Computed values

[r²SCAN] ordered In0.6Al0.4P (space group C2/m, #12): volume per atom = 18.9 Å³ per atom
[r2SCAN+D3(BJ)] ordered ScSbS1.5Te1.5 (space group Pm, #6): volume per atom = 27.4 Å³ per atom
[OFR2] Pb2GeSe3 (space group C2/m, #12): volume per atom = 26.3 Å³ per atom
[PBEsol] ordered CaRu2BSn0.5Si1.5 (space group I4mm, #107): volume per atom = 15.5 Å³ per atom
[r²SCAN] TiMo2Si3Ge3 (space group C2): volume per atom = 14.4 Å³ per atom
[PBEsol] BaAgSn (space group P4/nmm): volume per atom = 30.3 Å³ per atom
[HSE06] LaTeO4F (space group C2/m, #12): volume per atom = 18.8 Å³ per atom
[r²SCAN] SrY4In5 (space group P4/mmm): volume per atom = 27.7 Å³ per atom
[PBEsol] NbPd2 (space group Fmmm, #69) (remark: doubtful: it relaxed to a cell whose proportions differ from the given one's by over 8%): volume per atom = 15.6 Å³ per atom
[PET-OMat-S (machine-learned potential)] PdPt5Ge3 (space group Amm2, #38): volume per atom = 15.9 Å³ per atom
[PET-OMat-S+D3(BJ) (machine-learned potential)] ordered Mg0.25Hg0.25Zn0.5Te (space group I-42m, #121): volume per atom = 31.0 Å³ per atom
[r²SCAN] CoPt3Al4 (space group Im-3m, #229): volume per atom = 13.8 Å³ per atom